DFT results

r2SCAN ΔSCF run on tetragonal SrTiO3 (I4/mcm), oxygen–strontium divacancy (V(O)–V(Sr)), charge 0, on the O site with 2 Ti at 1.96 Å and 4 Sr at 2.67 to 2.85 Å, atom: Sr with 11 O at 2.60 to 2.92 Å, 2.8 Å from the defect (remark: such values missed their lab check, which had only other elements) finished: Sr 3d core-level shift relative to the perfect crystal = -0.09 eV, Sr 3d BE shift due to initial-state effects, relative to the perfect lattice = -0.09 eV, final-state contribution to the Sr 3d core-level shift relative to the perfect crystal = 0.00 eV